Simulation summary

r²SCAN shifted to the HSE06 gap predicts that Tl2Mg(SO4)2·6H2O [P2_1/c] has a refractive index at long wavelengths of 1.62, an electronic permittivity of 2.63, a refractive index at 589 nm of 1.64, a birefringence at long wavelengths of 0.011, a birefringence at 589 nm of 0.012 and a Abbe number of 49. Experimentally, Tl2Mg(SO4)2·6H2O (P21/c) has a refractive index of 1.5836 (at 589 nm, middle principal value) and a size of the birefringence of 0.0244 (monoclinic Tutton's salt, single crystal, at 589 nm). r²SCAN+rVV10 gives CaAl4Se7 [Pmn21] an electron mass (along a) of 0.25 m_e, an electron mass (along c) of 0.72 m_e and an electron mass (along b) of 1.3 m_e.